According to PW6B95-D3(BJ)//ωB97X-D3(BJ), the gas-phase reaction in which the acetylacetonate complex Rh(acac)(CO) oxidatively adds SiH₂Cl₂ to afford RhH(SiHCl₂)(acac)(CO) (acac: acetylacetonate) (remark: the same calculation in ωB97M-V missed its lab check on transition metals' reaction enthalpies) has an enthalpy of reaction at 298 K of -172.0 kJ mol⁻¹.

At the r2SCAN on r2SCAN+rVV10 geometries level, a Br atom (in Br3Hf; bonded to Hf; accepting an H bond from O; Br-Hf 2.56 Å; one of 2 alike) of the adsorbed product of the step O-H* + HfBr4 → O-HfBr3* + HBr on hydroxylated α-Al2O3(0001), with 15.3 bridging OH per nm² (coverage 0.73 per nm²) (remark: the product may have lower forms) shows an atoms-in-molecules (AIM) charge on Br in the ground state of -0.64 e, an atoms-in-molecules (AIM) charge on Br with the core vacancy present and its charge counted of 0.09 e, a ΔN_Bader of the adsorbate (core-hole state minus ground state, overestimates charge transfer) of 0.18 and a spread of initial-state Br 3d5/2 binding-energy shifts over like sites (maximum minus minimum) of 0.14 eV.